Compound & Symmetry & Case & Functional & Remark & Result \\
\hline
In$_{3}$GaAl$_{4}$P$_{8}$ & P3m1 & zinc substituting for gallium, 1-in-4 replacement & hybrid DFT (HSE06) & doubtful: it includes the strain energy of another functional's geometry & ΔE$_{sub}$ 1.26 eV \\
RuCo$_{3}$ & P$\bar{6}$m2 & - & optPBE-vdW & doubtful: it includes the strain energy of another functional's geometry & formation energy 0.13 eV/atom \\
PtAg3 & P-6m2 & - & r2SCAN+D3(BJ)-ATM+SOC & - & formation energy -0.02 eV/atom \\
TiMo$_{3}$Se$_{3}$Te$_{5}$ & P1 & antimony substituting for selenium (next to 1 Mo and 2 Ti), 1-in-6 replacement & r2SCAN+rVV10 & - & lattice parameter along the a axis 3.476 angstrom; cell parameter along the b axis 6.071 angstrom; c 14.24 angstrom; average distance from the dopant site to its 3 nearest neighbors 2.771 angstrom; lattice volume change on a per-atom basis 0.950 % \\
TiN$_{3}$Cl$_{3}$ & P$\bar{1}$ & neutral chlorine-site vacancy (site 2 of 3), 28-atom supercell, referenced to the pure elements & rVV10 & - & formation energy 2.34 eV \\
TlInF$_{3}$(110) surface & C2/m & 12.5 Å thick layer & vdW-DF3-opt1 & - & VBM depth below vacuum 6.03 eV \\
Ga5Al2P4As3 & R3m & Ge substituting for Al (next to 1 As and 3 P), 1 in 6 & r2SCAN+D3(BJ)-ATM & doubtful & net magnetic moment of the simulation cell (spin only) 0.250 Bohr magnetons; maximum atom-resolved spin moment 0.039 Bohr magnetons \\
hexagonal LaBr$_{3}$(0001) surface & P6$_{3}$/m & 15.6 Å thick layer & DFT (PBEsol) & - & VBM depth below vacuum 6.45 eV \\
ZnSnCSe & I212121 & As substituting for Se, 25% As & TPSS & - & density of states within about 0.4 eV of the Fermi energy 0.245 states/eV per atom \\
Ca$_{2}$PtAu & Amm2 & sodium substituting for calcium (next to 4 Au and 3 Pt), 1-in-12 replacement & hybrid DFT (HSE06) & - & ΔE$_{sub}$ 1.24 eV \\
KSnH & P$\bar{1}$ & - & hybrid DFT (HSE06) & - & calculated largest spacing between adjacent energy levels near the Fermi level 0.887 eV; calculated energy separation between the highest filled and lowest empty states 0.887 eV \\
Ag2In2STe2Se & C2 & - & DFT (r2SCAN) & - & transverse acoustic velocity v$_{T}$ in polycrystalline form 1.561 km/s; Debye temperature from elastic constants 168.4 K \\
HgTl4S2 & P-1 & I substituting for S, 1 in 10 & r2SCAN+rVV10+SOC & doubtful: it includes the strain energy of another functional's geometry & ΔE$_{sub}$ -0.11 eV \\
In$_{2}$GaPSb$_{2}$(100) surface & I$\bar{4}$m2 & 6.6 Å thick layer & hybrid DFT (HSE06) & - & electron affinity (EA) 4.35 eV \\
Ta$_{2}$MoAlN$_{2}$ & P2$_{1}$/m & zirconium substituting for tantalum (site 1 of 2), 1-in-8 replacement & HISS & - & density of states within about 0.4 eV of the Fermi energy 0.233 states/eV per atom \\
HfSbS$_{4}$ & - & fluorine substituting for sulfur (next to 2 Hf and 1 Sb) in a sheet, 1-in-24 replacement & r2SCAN+SOC & - & density of states within about 0.4 eV of the Fermi energy 0.226 states/eV per atom \\
MgCd$_{2}$Zn$_{3}$S$_{6}$ & P3m1 & arsenic substituting for sulfur (site 3 of 6), 1-in-24 replacement & hybrid DFT (HSE06) & - & calculated largest spacing between adjacent energy levels near the Fermi level 1.125 eV; calculated energy separation between the highest filled and lowest empty states 0.000 eV; net magnetic moment of the simulation cell (spin only) 1 Bohr magnetons; maximum atom-resolved spin moment 0.315 Bohr magnetons \\
K$_{3}$AuSn$_{4}$ & Pmmn & neutral helium in an interstitial position, 32-atom supercell, referenced to the pure elements & hybrid DFT (HSE06) & doubtful: it includes the strain energy of another functional's geometry & formation energy 0.24 eV \\
CaV$_{2}$O$_{6}$(001) surface & C2/c & 8.3 Å thick layer & DFT (r2SCAN) & - & electron affinity (EA) 4.16 eV \\
Mg$_{3}$ScZn$_{8}$ & P3m1 & neutral zinc-site vacancy (site 1 of 4), supercell size: 36 atoms & BEEF-vdW & - & density of states within about 0.4 eV of the Fermi energy 0.368 states/eV per atom \\
KNaTl$_{2}$Cl$_{8}$ & I$\bar{4}$ & - & DFT (PBEsol) & doubtful & orientationally averaged effective hole mass (harmonic average) 2.581 m₀ \\
Ge$_{2}$SSe & P3m1 & neutral germanium-site vacancy (site 5 of 6), 48-atom supercell, referenced to the pure elements & DFT (r2SCAN) & doubtful: it includes the strain energy of another functional's geometry & formation energy -0.45 eV \\
Y$_{3}$CuAl$_{5}$(10$\bar{1}$0) surface & P$\bar{6}$2m & 6.0 Å thick layer & r2SCAN+D3(BJ)-ATM & - & surface formation energy 1.58 J m-2 \\
SrCuTaS$_{4}$(110) surface & P2$_{1}$/m & 9.2 Å thick layer & MGGAC & - & electron affinity (EA) 4.72 eV \\